## Ge4C in C2/m, (110) surface, 7.2 Å film
BEEF-vdW results
remark: doubtful: it includes the strain energy of another functional's geometry
specific surface energy: 0.77 J/m²

## PbSnSSe in R3m, (11-20) surface, 4.2 Å film
LDA results
remark: doubtful: it includes the strain energy of another functional's geometry
specific surface energy: 0.39 J/m²

## WMo2Ru3(11-20) surface in P-6m2, #187, 4.1 Å film
PET-OMat-S (machine-learned potential) results
specific surface energy: 2.55 J/m²

## MgAgCu2(100) surface in I4/mmm, #139, 5.8 Å film
LDA results
remark: doubtful: it includes the strain energy of another functional's geometry
specific surface energy: 1.53 J/m²

## SiO2(001) surface in P21/c, #14, 12.3 Å film
optB86b-vdW results
remark: doubtful: it includes the strain energy of another functional's geometry
specific surface energy: 0.72 J/m²
experiment: SiO2 (phase not stated): mean surface energy = 0.3 J/m²

## Na2TlPS4(100) surface in I-42m, #121, 14.1 Å film
PET-OMat-S (machine-learned potential) results
specific surface energy: 0.21 J/m²

## TaPt(001) surface in Pmma, #51, 14.9 Å film
PBEsol results
specific surface energy: 2.62 J/m²

## RuCoNi(100) surface in C2/m, #12, 20.9 Å film
LDA results
remark: doubtful: it includes the strain energy of another functional's geometry
specific surface energy: 3.11 J/m²